Simulation summary

1. TiSiC2 (R3m, #160), -1.5% isotropic strain within the (0001) plane: PBEsol (remark: without LO-TO splitting) highest zone-center phonon 765 cm-1
2. HgZn4S3Se2 (Cm): WC (remark: doubtful: the gap is so narrow that the bands may be inverted) hole mass (harmonic mean over directions) 0.182 m_e
3. PbGa9 (C2, #5): PBEsol density 7.141 g/cm³, mean distance to the nearest neighbour 2.689 Å, lattice constant a 10.39 Å, lattice constant b 6.590 Å, lattice constant c 5.710 Å, β of the conventional cell 97.02 °
4. ScGaAl2P4 (P4/mmm), +3% biaxial strain in the (001) plane: PBE+D2 density of states within about 0.2 eV of the Fermi level 0.286 states/eV per atom